Simulation summary

Task: estimate the r²SCAN result for FrK2AgAu2P2 [C2/m].
Answer: volume 28 Å³ per atom

Task: estimate the PBEsol+DMFT result for CaNiN [P4/mmm].
Answer: largest lasting moment of a d shell in the paramagnet 0.160 μB, largest instantaneous moment of a d shell 1.022 μB and mass enhancement of the quasiparticles 1.456

Task: estimate the SevenNet-l3i5 (machine-learned potential) result for Y4CGe2 [I4/mmm].
Answer: bulk modulus 72 GPa

Task: estimate the r²SCAN result for Cd4GeSiO8 [P2/m] (remark: doubtful).
Answer: hole mass (harmonic mean over directions) 2.650 m_e

Q: What does r²SCAN give for AlIrLi2 [I4/mmm] (remark: doubtful)?
A: The density of states within about 0.2 eV of the Fermi level is 0.415 states/eV per atom and the mean Fermi velocity is 6.459 10⁵ m/s.

Q: What does GW (G₀W₀@HSE06) give for BiGa2FeO6 [R3] (fixed BiIn2FeO6 cell)?
A: The calculated band gap is 3.3 eV.

Task: estimate the GGA-PBEsol result for Y4InGaN2 [P-6m2].
Answer: density of states within about 0.2 eV of the Fermi level 0.604 states/eV per atom, shear modulus (Hill average) 52.64 GPa, Young's modulus (Hill average) 132.8 GPa, elastic constant C11 163.9 GPa, elastic constant C12 58.76 GPa and elastic constant C13 55.83 GPa

Q: What does r²SCAN give for Pd2AuCuSn4 [P-31m]?
A: The density is 9.654 g/cm³, the mean distance to the nearest neighbour is 2.696 Å, the lattice constant a is 7.182 Å and the lattice constant c is 10.95 Å.

Task: estimate the HSE06 result for CuAgCdSiSe2Te2 [Ama2].
Answer: density 5.572 g/cm³, mean distance to the nearest neighbour 2.478 Å, lattice constant a 8.441 Å, lattice constant b 8.665 Å and lattice constant c 11.82 Å

Task: estimate the PET-OMat-S (machine-learned potential) result for SnPb2STe2 [P-3m1].
Answer: volume 32 Å³ per atom

Q: What does HSE06 give for ZrHf2Se4Te2 [P3m1] (remark: doubtful: it includes the strain energy of another functional's geometry)?
A: The energy of formation is -1.4 eV per atom.

Task: estimate the PET-OMat-S (machine-learned potential) result for Ta2WB6 [R-3m].
Answer: volume 9 Å³ per atom